Simulation summary

Compound; Space group; Case; Theory; Remark; Result
rhombohedral RbIF₆; R-3m, #166; -; DFT-r2SCAN; doubtful; directionally averaged hole effective mass (harmonic mean) 4.254 m₀
Ca3Al3Sn2SbO14; P321; -; DFT-r2SCAN; doubtful; directionally averaged hole effective mass (harmonic mean) 2.862 m₀
rhombohedral HgBeS₂; R3m, #160; -; DFT-PBEsol; -; "directionally averaged hole effective mass (harmonic mean) 0.332 m₀; isotropic shear modulus μ (Hill approximation) 28.71 GPa; Hill-averaged Young's modulus 75.80 GPa; elastic tensor component C11 94.96 GPa; elastic tensor component C12 43.35 GPa"
cubic Li₆PO₅I; F-43m, #216; biaxial ε∥ = +1%, (001) plane; DFT-PBEsol; doubtful; directionally averaged hole effective mass (harmonic mean) 2.935 m₀
1T-PtS₂; -; +3% biaxial strain in (10-10), no Poisson relaxation; GLLB-SC; -; directionally averaged hole effective mass (harmonic mean) 0.647 m₀
trigonal Mo₂W₂S₇Te; P3m1, #156; -; rev-vdW-DF2; -; directionally averaged hole effective mass (harmonic mean) 1.248 m₀
cubic CaTiF₆; Fm-3m, #225; biaxial ε∥ = -1%, (001) plane; DFT-r2SCAN; doubtful; directionally averaged hole effective mass (harmonic mean) 4.588 m₀
La2Sn2O7; Fd-3m; -2% uniaxial strain along [001]; WC; -; directionally averaged hole effective mass (harmonic mean) 1.005 m₀
triclinic MgPb₃TeS₂Se; P1, #1; pressure: 0.5 GPa; DFT-r2SCAN; -; directionally averaged hole effective mass (harmonic mean) 0.284 m₀
tetragonal Cs₂CdTiO₄; I-4, #82; -; DFT-PBEsol; doubtful; directionally averaged hole effective mass (harmonic mean) 2.536 m₀
monoclinic HfZrSi₄C₆; Cm, #8; biaxial ε∥ = +1%, (001) plane; DFT-PBEsol; -; "directionally averaged hole effective mass (harmonic mean) 0.893 m₀; ΔE vs. the undeformed cell 1.832 meV atom⁻¹; average in-plane normal stress (+ tensile, − compressive) 2.569 GPa"
BNH2; P43212; at 1.5 GPa; r2SCAN+D4; -; directionally averaged hole effective mass (harmonic mean) 5.939 m₀
In2Si2O7; Fd-3m; at 5 GPa; DFT-r2SCAN; -; directionally averaged hole effective mass (harmonic mean) 1.604 m₀
monoclinic AuAs₃O₆; P2/m, #10; -; DFT-PBEsol; doubtful: the gap is so narrow that the bands may be inverted; directionally averaged hole effective mass (harmonic mean) 1.494 m₀
monoclinic Sn₂HgC₃N₆; C2/m, #12; -; WC; -; directionally averaged hole effective mass (harmonic mean) 0.874 m₀
rhombohedral PbHg₂ZnTe₄; R3m, #160; -; LAK; -; directionally averaged hole effective mass (harmonic mean) 0.201 m₀
orthorhombic CTe₂; Pbcn, #60; biaxial ε∥ = -0.8%, (001) plane; r2SCAN+D3(BJ); -; "directionally averaged hole effective mass (harmonic mean) 0.370 m₀; ΔE vs. the undeformed cell 0.200 meV atom⁻¹; average in-plane normal stress (+ tensile, − compressive) -0.116 GPa"
orthorhombic AgCa₂GaS₄; Pmn2₁, #31; -; DFT-r2SCAN; doubtful; directionally averaged hole effective mass (harmonic mean) 2.787 m₀
tetragonal GaVO₄; I4₁/a, #88; -; SCAN+rVV10; -; directionally averaged hole effective mass (harmonic mean) 2.538 m₀
trigonal RbLiPbF₆; P312, #149; keeping the RbLiGeF₆ lattice; BLYP; doubtful; directionally averaged hole effective mass (harmonic mean) 8.855 m₀
triclinic CdAuF₅; P-1, #2; biaxial ε∥ = -2.25%, (001) plane; DFT-r2SCAN; -; "directionally averaged hole effective mass (harmonic mean) 1.875 m₀; ΔE vs. the undeformed cell 3.870 meV atom⁻¹; average in-plane normal stress (+ tensile, − compressive) -1.783 GPa"
rhombohedral Pb₄HgS₅; R-3m, #166; -; DFT-r2SCAN; -; directionally averaged hole effective mass (harmonic mean) 0.362 m₀
triclinic C₄Br₄S₃; P-1, #2; +1.5% biaxial strain in (010), no Poisson relaxation; HSE06+D3; doubtful; directionally averaged hole effective mass (harmonic mean) 3.722 m₀
monoclinic C₇H₈S; P2₁, #4; biaxial ε∥ = +2.4%, (010) plane; r2SCAN+D3(BJ); -; "directionally averaged hole effective mass (harmonic mean) 5.252 m₀; ΔE vs. the undeformed cell 0.248 meV atom⁻¹; average in-plane normal stress (+ tensile, − compressive) 0.134 GPa"